Formula & System & Functional & Remark & Gibbs energy of the eighth intermediate relative to the separated reactants (adduct, 25 °C) [kJ/mol] & Gibbs energy of the product complex relative to the separated reactants (25 °C) [kJ/mol] \\
\hline
aqueous Si–N hydrolysis (cluster: Si(NH2)3-N(CH3)SiH3, model for: SiCN, reagent: H2O, assisting species: H3PO4) & 3 additional explicit water molecules, 1 M etchant, associative mechanism & LC-ωPBE-D3(BJ)/SMD//B3LYP-D4 & this method missed its lab check & -50.4 & -101.6 \\